First-principles data

Task: estimate the harmonic transition-state theory on optB88-vdW//rev-vdW-DF2 result for the reaction Rh(EtCp)(chd)* → Rh(chd)* + (EtCp)* on Rh(100) (chd: 1,3-cyclohexadiene) (remark: the same calculation in rev-vdW-DF2 missed its lab check on barriers; the path may rise further; only an estimate, as no saddle converged).
Answer: log10 of the forward rate constant in s⁻¹ (200 °C) 10.5, log10 of the forward rate constant in s⁻¹ (300 °C) 10.8, log10 of the forward rate constant in s⁻¹ (400 °C) 11.1, log10 of the backward rate constant in s⁻¹ (300 °C, per site at unit coverages) -13.5 and log10 of the reaction probability per collision from the gas (300 °C) 0.0

Task: estimate the harmonic transition-state theory on r²SCAN+rVV10//rev-vdW-DF2 result for the reaction Al(CH3)3* → Al(CH3)2* + CH3* on Al/Ni-terminated NiAl(110) precovered with 1.2 iPr-dad per nm² (1.64 nm² cell, iPr-dad: 1,4-diisopropyl-1,4-diazabutadiene) (remark: the same calculation in rev-vdW-DF2 missed its lab check on clean surfaces' barriers).
Answer: log10 of the forward rate constant in s⁻¹ (200 °C) 11.8, log10 of the forward rate constant in s⁻¹ (300 °C) 12.0, log10 of the forward rate constant in s⁻¹ (400 °C) 12.1, log10 of the backward rate constant in s⁻¹ (300 °C, per site at unit coverages) 9.3 and log10 of the reaction probability per collision from the gas (300 °C, if the layer doesn't block it) 0.0

Q: What does harmonic transition-state theory on rev-vdW-DF2 give for the reaction Ru(cod)(CO)3* → Ru(CO)3* + cod* on Ru(0001) precovered with 1.3 cod per nm² (1.59 nm² cell, cod: 1,5-cyclooctadiene) (remark: this method missed its lab check on clean surfaces' barriers; an adsorbed state may be short-lived; only an estimate, as no saddle converged; may be too fast, as any rise to the separated fragments isn't counted)?
A: The log10 of the forward rate constant in s⁻¹ (200 °C) is -14.1, the log10 of the forward rate constant in s⁻¹ (300 °C) is -8.8 and the log10 of the forward rate constant in s⁻¹ (400 °C) is -5.1.

Q: What does harmonic transition-state theory on optB88-vdW//rev-vdW-DF2 give for the reaction IrO2* → IrO* + O* on Ir(100) (remark: the same calculation in rev-vdW-DF2 missed its lab check on barriers)?
A: The log10 of the forward rate constant in s⁻¹ (200 °C) is 8.8, the log10 of the forward rate constant in s⁻¹ (300 °C) is 9.5, the log10 of the forward rate constant in s⁻¹ (400 °C) is 10.0 and the log10 of the backward rate constant in s⁻¹ (300 °C, per site at unit coverages) is 2.8.

Q: What does harmonic transition-state theory on rev-vdW-DF2 give for the reaction Co(tmeda)Cl2* → Co(CH3N(CH2)CH2CH2N(CH3)CH3)Cl2* + H* on Co/Si-terminated CoSi(100) precovered with 10.2 H per nm² (1.56 nm² cell, tmeda: tetramethylethylenediamine) (remark: this method missed its lab check on clean surfaces' barriers; may be too fast, as any rise to the separated fragments isn't counted)?
A: The log10 of the forward rate constant in s⁻¹ (200 °C) is -4.9, the log10 of the forward rate constant in s⁻¹ (300 °C) is -1.7, the log10 of the forward rate constant in s⁻¹ (400 °C) is 0.5 and the log10 of the reaction probability per collision from the gas (300 °C, if the layer doesn't block it) is -10.6.

Task: estimate the harmonic transition-state theory on RPBE//rev-vdW-DF2 result for the reaction AlH(N(CH3)2)* → Al(N(CH3)2)* + H* on Al/Cu-terminated θ-CuAl2(101).
Answer: log10 of the forward rate constant in s⁻¹ (200 °C) 6.6, log10 of the forward rate constant in s⁻¹ (300 °C) 7.8, log10 of the forward rate constant in s⁻¹ (400 °C) 8.6 and log10 of the backward rate constant in s⁻¹ (300 °C, per site at unit coverages) 6.9

Q: What does harmonic transition-state theory on r²SCAN+rVV10//rev-vdW-DF2 give for Hf(NH2)F2* → Hf(HF)(NH)F* on Hf/N-terminated HfN(100) (remark: the same calculation in rev-vdW-DF2 missed its lab check on barriers; no saddle, and the path may rise further)?
A: The log10 of the forward rate constant in s⁻¹ (200 °C) is -16.0, the log10 of the forward rate constant in s⁻¹ (300 °C) is -10.7, the log10 of the forward rate constant in s⁻¹ (400 °C) is -7.0 and the log10 of the backward rate constant in s⁻¹ (300 °C) is 7.6.

Task: estimate the harmonic transition-state theory on rev-vdW-DF2 result for the reaction CHCHCHCHC* → CHCCHCHC* + H* on Al/Cu-terminated η2-CuAl(001) (axes b < c < a) (remark: this method missed its lab check on barriers).
Answer: log10 of the forward rate constant in s⁻¹ (200 °C) 0.6, log10 of the forward rate constant in s⁻¹ (300 °C) 2.8, log10 of the forward rate constant in s⁻¹ (400 °C) 4.4 and log10 of the backward rate constant in s⁻¹ (300 °C, per site at unit coverages) 4.8

Task: estimate the harmonic transition-state theory on r²SCAN+rVV10//rev-vdW-DF2 result for the reaction cyclo[C(CH)CCCHCH]* → cyclo[CCCCHCH]* + CH* on Al-terminated D023-ZrAl3(110) (remark: the same calculation in rev-vdW-DF2 missed its lab check on barriers).
Answer: log10 of the forward rate constant in s⁻¹ (200 °C) -5.0, log10 of the forward rate constant in s⁻¹ (300 °C) -1.8, log10 of the forward rate constant in s⁻¹ (400 °C) 0.4 and log10 of the backward rate constant in s⁻¹ (300 °C, per site at unit coverages) 1.1

Task: estimate the harmonic transition-state theory on RPBE//rev-vdW-DF2 result for the surface reaction CH3CH2I_ads → CH2CH2I_ads + H_ads on Mo(110) with 3.6 × 10¹⁴ cm⁻² of preadsorbed PF3 (in-plane cell area 1.12 nm²) (remark: the saddle is mainly another motion than the bond's breaking; further bonds break past the saddle).
Answer: log10 of the forward rate constant in s⁻¹ (200 °C) 7.7, log10 of the forward rate constant in s⁻¹ (300 °C) 8.5, log10 of the forward rate constant in s⁻¹ (400 °C) 9.0 and log10 of the backward rate constant in s⁻¹ (300 °C, per site at unit coverages) 8.7

Task: estimate the harmonic transition-state theory on RPBE//rev-vdW-DF2 result for adsorbed Si2H6 reacting with adsorbed Br to give adsorbed SiH3SiH2 plus adsorbed HBr on the Si-terminated (10-12) surface of TaSi2 precovered with 7.9 Br per nm² (in-plane cell area 1.53 nm²) (remark: the surface itself rearranges; it may split as it lands; the layer rearranges into a higher form than its reference, and a lower one may exist; an adsorbed state may be short-lived; the layer has a lower arrangement that the search missed; the barrier may be too high, as the path starts above the reactants' lowest state; may include a further rebuilding of the surface).
Answer: log10 of the forward rate constant in s⁻¹ (200 °C, per site at unit coverages) -13.2, log10 of the forward rate constant in s⁻¹ (300 °C, per site at unit coverages) -9.1 and log10 of the forward rate constant in s⁻¹ (400 °C, per site at unit coverages) -6.1

Q: What does harmonic transition-state theory on rev-vdW-DF2 give for the reaction Ni(CH2CHCH2)(Cp)* → Ni(CH2CHCH2)* + (Cp)* on Ni-terminated δ-Ni2Si(100) (axes b < a < c) precovered with 13.4 Si per nm² (in-plane cell area 1.05 nm²) (remark: this method missed its lab check on clean surfaces' barriers; the surface itself rearranges; DFT didn't follow the whole path; may be too fast, as any rise to the separated fragments isn't counted)?
A: The log10 of the forward rate constant in s⁻¹ (200 °C) is 8.2, the log10 of the forward rate constant in s⁻¹ (300 °C) is 9.0 and the log10 of the forward rate constant in s⁻¹ (400 °C) is 9.6.